First-principles data

non-crystalline InGaZnO4, O atom (neighbours Zn at 1.99 Å (which has 4 O), In at 2.01 Å (5 O), In at 2.18 Å (6 O); 3.32 Å from the defect) at an O vacancy (charge 0; the missing O was bonded to 1 In and 3 Zn; nearest metals Zn at 1.6 Å, In at 1.7 Å, Zn at 1.8 Å, Zn at 2.8 Å and Zn at 3.3 Å), 1 eV broadening applied, energy calibrant: measured ZnO peak | r2SCAN with half a core hole (remark: such values missed their lab check; a learned potential made the glass; includes a lasting rearrangement of the glass) | O K-edge absorption threshold (taken at a cross-section of 0.25 Mb) 530.92 eV | centre of gravity of the oxygen K-edge X-ray absorption spectrum over 528–548 eV 538.34 eV | location of the 1st of 4 maxima in the O K-edge absorption cross-section 532.8 eV | energy of the 2nd of 4 peaks in the O K-edge XANES 535.0 eV | O K-edge XANES peak position (peak 3 of 4) 537.2 eV | O K-edge NEXAFS peak position (4th of 4) 539.1 eV